Crystal	Space group	Case	Theory	Volume per atom [Å3/atom]
ordered WSe1.5S0.5	Cm	-	GFN1-xTB (tight binding)	18.2
W2CoNi	Pmmm	(001) biaxial strain, ε = +1.5%	SevenNet-0 (machine-learned potential)	13.5